Calculations on Y2Ni7Al12 (P-6) with r²SCAN yield a g(EF) of 0.26 per eV per atom.